Within optB88-vdW//rev-vdW-DF2, the reaction CH3OH* → CH3* + OH* on Ru(0001) precovered with 1.3 (Cp) per nm² (1.59 nm² cell) (remark: the same calculation in rev-vdW-DF2 missed its lab check on clean surfaces' barriers; a structure isn't fully relaxed; a lower path, on which other bonds change too, may exist; the clean surface's cell may differ in width) is found to have a change in transition-state energy from the clean surface, with both energies relative to the gas of -0.13 eV.